DFT results

## Si: silicon with 1 Ge and 1 Sb added, and 3 Si removed, in charge state −1, structure f18c18
PBEsol results
relative energy (starting structure = 0): -1.20 eV